First-principles data

PBEsol gives a neutral O-site vacancy (site 1 of 2) in HfV2MgO6 (R3, #146) (40-atom cell, from the pure elements) an E_form of 6.02 eV.

r2SCAN gives neutral antisite La on the Ga sublattice in GaCu3La2 (Fmmm, #69) (36-atom cell) an avg. 1NN radial relaxation around the defect (+ outward, − inward) of 0.245 angstrom and a maximum host-atom displacement Δr_max of 0.278 angstrom.

SCAN+rVV10 predicts that CsAgS3 (C2/c) has an effective mass of electrons of 0.50 m_e.

WC predicts that AlCu2Ti (Fm-3m, #225) has a computed bandgap of 0.00 eV.

PBEsol gives a (100)-oriented surface of CoTaZrSi2 (I-4m2, #119) (3.8 Å film) a work function of 4.00 eV.

PBEsol predicts that a (11-20)-oriented surface of Ga2Zn2Ca2Sr (R-3m, #166) (4.5 Å film) (remark: doubtful) has a DOS within ~0.2 eV of E_F of 0.601 states/eV per atom.

PBEsol predicts that a Hf-on-Nb substitution in Cr3Si-type Nb3Si (1 in 24) has a DOS within ~0.4 eV of E_F of 1.070 states/eV per atom.

HISS predicts that a (100)-oriented surface of MnNaRb2F6 (I4/mmm, #139) (11.7 Å film) has an electron affinity of 3.28 eV.

HLE16 gives a neutral Sb-site vacancy in ordered GaP0.2As0.4Sb0.4 (I-4m2, #119) (30-atom cell) a computed largest energy gap near the Fermi level of 0.491 eV and a computed gap between the highest occupied and lowest unoccupied levels of 0.000 eV.

HSE06 gives a neutral interstitial N atom in GaPtSr (P-6m2, #187) (24-atom cell, from the pure elements) (remark: doubtful: it includes the strain energy of another functional's geometry) an E_form of -0.27 eV.

r2SCAN gives a Na-on-In substitution in chalcopyrite copper indium disulfide (I-42d, #122) (1 in 10) (remark: doubtful: the moment doesn't fit the electron count, so bands are partly filled on this k-mesh) a computed largest energy gap near the Fermi level of 0.526 eV and a computed gap between the highest occupied and lowest unoccupied levels of 0.000 eV. In experiments on undoped CuInS2 (chalcopyrite, I-42d), the band gap is 1.53 eV.

LDA predicts that a neutral native Te interstitial in Cd2K2STe2 (C2/m, #12) (28-atom cell) has a computed largest energy gap near the Fermi level of 0.884 eV and a computed gap between the highest occupied and lowest unoccupied levels of 0.884 eV.